At the PBE+D3(BJ) level, monoclinic In4AlGaSe3S3 (Cm) shows a mean separation ⟨d⟩ between gallium and its 4 closest neighbors of 2.557 Å and a mean separation ⟨d⟩ between aluminum and its 4 closest neighbors of 2.457 Å.

According to DFT-PBE, monoclinic CaGa4O7 (C2/c) has a mean separation ⟨d⟩ between gallium and its 4 closest neighbors of 1.870 Å.

According to DFT-PBEsol, monoclinic MgInGaSnN4 (Pm) has a mean separation ⟨d⟩ between gallium and its 4 closest neighbors of 1.978 Å and a mean separation ⟨d⟩ between indium and its 4 closest neighbors of 2.156 Å.

According to DFT-PBEsol, orthorhombic Ga2BAs3 (Cmc21) has a mean separation ⟨d⟩ between gallium and its 4 closest neighbors of 2.459 Å.

According to DFT-PBE, monoclinic In2AlGaN4 (Pm) has a mean separation ⟨d⟩ between gallium and its 4 closest neighbors of 2.014 Å and a mean separation ⟨d⟩ between aluminum and its 4 closest neighbors of 1.958 Å.

At the DFT-r2SCAN level, monoclinic In2GaBAlSb5 (C2) shows a mean separation ⟨d⟩ between gallium and its 4 closest neighbors of 2.702 Å and a mean separation ⟨d⟩ between boron and its 4 closest neighbors of 2.350 Å.

At the DFT-PBE level, monoclinic ScIn2AlGa2N6 (Cm) shows a mean separation ⟨d⟩ between gallium and its 4 closest neighbors of 2.003 Å and a mean separation ⟨d⟩ between aluminum and its 4 closest neighbors of 1.944 Å.

At the DFT-PBE level, monoclinic CsGaSe3 (P21/c) shows a mean separation ⟨d⟩ between gallium and its 4 closest neighbors of 2.449 Å.